Within HSE06 hybrid DFT, chlorine replacing bromine in a sheet of ZrS2Br2 (25% Cl-doped) (remark: doubtful: the result may have an error that comes from the set-up or the analysis) is found to have an electron affinity χ of 4.32 eV.
The (100) surface of BeZnS2 [Pna21] (15.5 Å film) was studied in r2SCAN meta-GGA, where its electron affinity χ equals 2.70 eV.
Within HISS, a sheet of InSb3STe5 [Cm] (3 layers) (remark: doubtful) is found to have an electron affinity χ of 4.87 eV.
Within r2SCAN meta-GGA, a (11-20)-oriented Cd4ZnO5 surface [R3m] (7.0 Å slab) is found to have an electron affinity χ of 4.82 eV.